| crystal | symmetry | system | method | remark | surface energy [J/m²] |
|---|---|---|---|---|---|
| InZr$_{2}$ | P6$_{3}$/mmc | (10$\bar{1}$0) slab, 8.7 Å slab | GGA-PBEsol | - | 1.9 |
| Ti2PtCuAl2 | P-6m2 | (11-20) surface, 6.5 Å film | WC | doubtful: it includes the strain energy of another functional's geometry | 2.0 |
| FN$_{5}$Y$_{6}$ | C2/m | (010) slab, 5.2 Å slab | GGA-PBEsol | - | 3.0 |
| Au$_{5}$Ta | P4/mmm | (110) slab, 8.2 Å slab | EAM (force field) | - | 1.1 |
| Zr2Ni4InGa | P-3m1 | (10-10) surface, 7.2 Å film | PET-OMat-S (machine-learned potential) | - | 2.0 |
| MoNbTaW | F$\bar{4}$3m | (110) slab, 4.5 Å slab | PET-MAD-S 1.6 (machine-learned potential) | - | 2.8 |
| Ag$_{3}$AlLa | I4mm | (100) slab, 6.4 Å slab | PET-OMAD-S (machine-learned potential) | - | 1.0 |
| RhPt3In | Cmcm | (001) surface, 5.9 Å film | GGA-PBEsol | - | 2.0 |